## β-Mo<sub>2</sub>N(001) slab with a layer of H adatoms on its Mo/N-terminated surface, 1.08 nm² cell
rev-vdW-DF2 results
remark: at best metastable in rev-vdW-DF2
work function at a coverage of 23.1 per nm²: 5.51 eV
mean Bader charge per adsorbate at 23.1 per nm²: -0.16 e

## Al<sub>3</sub>Sc in Pm-3m, #221, iridium at the aluminum position
RPBE on r²SCAN geometries results
remark: not checked against measurements
heat of solution of iridium (references: bulk Ir and bulk Al): -1.26 eV

## SnO<sub>2</sub> (space group P42/mnm) with 1.04% of the O atoms replaced by Cl (5.7×10²⁰ cm⁻³), periodic array of neutral dopants, at the undoped r2SCAN lattice, site symmetry mm2, no spin-orbit coupling
DFT-r2SCAN results
remark: the same calculation in HSE06 missed its lab check; another form is close in energy, and other methods may prefer it
conductivity effective mass along c (pristine host, rigid-band model, same electron density): 0.303 m_e
optical effective mass normal to c of the undoped host at the same electron density in the rigid-band approximation: 0.369 m_e

## Ta-N bond-breaking reaction in wet etching of an oxidized tantalum nitride surface (modeled as the cluster TaO(OH)<sub>2</sub>-NHTaO(OH)<sub>2</sub>) by aqueous OH⁻, 3 further explicit waters, etchant at 1 mol/L, hydrolysis
r²SCAN-D4/SMD//B3LYP-D4 results
remark: this method missed its lab check; the change with temperature is unreliable; the metal has fewer neighbors than in many solids, so may react far more easily than its film; the metal may hold too few waters; ωB97M-V's barriers on metals are below measured ones; forms with a further bridge, which can be much lower, were left out
log10 of the Eyring rate constant per bond (s⁻¹) at 80 °C and 1 M etchant: 8.7

## gaseous Ru(dmbd)(CO)3, name: tricarbonyl(2,3-dimethylbutadiene)ruthenium
ωB97X-D3(BJ) results
shortest Ru–C bond length (central atom to ligand): 1.924 angstrom
largest Ru–C separation between centre and ligand: 2.183 angstrom
smallest carbon–ruthenium–carbon angle: 93 deg
θ<sub>max</sub>(C–Ru–C): 99 deg
smallest C-Ru-dmbd angle: 119 degrees
largest C-Ru-dmbd angle: 121 degrees

## H<sub>2</sub>Se on (1×1)-H/Ru(0001), H at fcc sites, coverage 0.99 per nm², intact
r²SCAN+rVV10 results
shortest nonbonded Se···Ru distance between adsorbate Se and surface Ru: 4.04 angstrom
largest Δd(Se-H) on adsorption: 0.005 angstrom

## dissociative electron capture by gaseous BHBr to give BBr + H⁻
CCSD(T)//ωB97X-D3(BJ) results
remark: not checked against measurements
0 K thermochemical limit for the reaction: 1.94 eV

## hydroxylated α-cristobalite SiO<sub>2</sub>(101) (single silanols, 4.9 OH/nm²), reaction O-AlMe(OiPr)* + NH2 → O-Al(OiPr)(CH2)* + NH3 (hydrogen abstraction by a radical; following O-H* + AlMe2(OiPr) → O-AlMe(OiPr)* + CH4; the grafted Al is bonded to one O and one OH of the surface), 1.63 nm² cell
rev-vdW-DF2//r²SCAN+rVV10 results
remark: not checked against measurements
energy of reaction ΔE<sub>r</sub> (reactants and products both separated): -0.37 eV
ΔE<sub>rxn</sub> from separated reactants to products still adsorbed on the surface: -1.06 eV
energy required to desorb the gaseous product: 0.68 eV

## Cl-decorated O vacancy near the interface of amorphous HfO<sub>2</sub> on amorphous InGa<sub>3</sub>Zn<sub>2</sub>O<sub>8</sub>, 0.7 Å into the amorphous InGa3Zn2O8 from interface 1
DFT-r2SCAN results
remark: one site in one model; a nearby site is lower; a lower state of another sort isn't counted; a lower structure may be missing; not checked against measurements
binding energy with respect to atomic Cl (positive = exothermic binding) at E<sub>F</sub> = E<sub>V</sub> of amorphous InGa<sub>3</sub>Zn<sub>2</sub>O<sub>8</sub>: 0.85 eV
binding energy E<sub>b</sub> referenced to an isolated Cl atom, positive for a bound state, for the Fermi level at the middle of the amorphous InGa<sub>3</sub>Zn<sub>2</sub>O<sub>8</sub> band gap: 1.71 eV
Cl binding energy with E<sub>F</sub> at the conduction band edge of a-InGa<sub>3</sub>Zn<sub>2</sub>O<sub>8</sub> (free-atom reference, positive = bound): 2.56 eV

## pristine TiN (100) facet, surface Ti atom (bonded to 5 N, and to N of the adsorbate; 0.1 Å below the adsorbate-free surface's top heavy atom) beside intact adsorbed Zr(NMe2)4, coverage 0.86 per nm²
r²SCAN on r²SCAN+rVV10 geometries results
Ti Bader charge (ground state): 1.77 e
atoms-in-molecules (AIM) charge on Ti with the core vacancy present and its charge counted: 1.40 e

## As2Se3 in C2/m, interstitial Si
r²SCAN+rVV10 with HSE06 band edges results
remark: a further charge may be stable; a charge may not be stable; a lower state may be missing; this method missed its lab check
highest thermodynamically stable charge state: 4 e

## the reaction CCHCH2CCCH2CH2CO* → CCHCHCCCH2CH2CO* + H* on Ir(211)
harmonic transition-state theory on optB88-vdW//rev-vdW-DF2 results
remark: the same calculation in rev-vdW-DF2 missed its lab check on barriers
200 °C forward rate constant, log10(k/s⁻¹): 5.9
300 °C forward rate constant, log10(k/s⁻¹): 7.1
400 °C forward rate constant, log10(k/s⁻¹): 8.0
log10 of the site-normalized backward rate constant in s⁻¹ at unit coverages, 300 °C: 0.3